Compound; Space group; System; Functional; Remark; E_form [eV]
CuPt-ordered Ga2PAs; R3m; neutral P-on-Ga antisite (next to 1 As and 3 P), 28-atom cell, from the pure elements; PBE; -; 2.5
WMoGeSi₃; #38; neutral V_W, vs. pure elements, 36 atoms/cell; r2SCAN; -; 3.2
PtPdGeSi; #31; neutral Nᵢ, vs. pure elements, 32 atoms/cell; LDA; doubtful: it includes the strain energy of another functional's geometry; 1.5
NaH₂As₃O₉; #2; neutral V_H (site 2 of 2), vs. pure elements, 30 atoms/cell; r2SCAN; doubtful: it includes the strain energy of another functional's geometry; 3.3
rock-salt titanium(III) nitride; -; neutral V_N, 32-atom host supercell, Ti-rich regime; PBEsol; -; -1.0
HfZrTi₂N₄; #119; neutral V_N (next to 2 Hf, 3 Ti and 1 Zr), vs. pure elements, 32 atoms/cell; PBE; -; 2.9
CoNiSi₄; #74; neutral V_Ni (site 2 of 2), vs. pure elements, 24 atoms/cell; r2SCAN; doubtful: it includes the strain energy of another functional's geometry; 3.0
Sb₂SeTe₂; -; neutral V_Se in a sheet, vs. pure elements, 35 atoms/cell; PBEsol; -; 1.4
stannic sulfide; #227; neutral Hᵢ, 24-atom host supercell, S-rich regime; PBEsol; -; 0.5
SbNiO3; R3; neutral Sb-on-Ni antisite (site 1 of 2), 40-atom cell, from the pure elements; RPBE; doubtful: it includes the strain energy of another functional's geometry; 3.8
Ga₃Al₃As₅Sb; #156; neutral V_As (site 2 of 5), vs. pure elements, 36 atoms/cell; PBE; -; 3.9
Bi₃As₅; #160; neutral Hᵢ, 32-atom host supercell, Bi-rich regime; MACE-MPA-0 (machine-learned potential); -; 0.6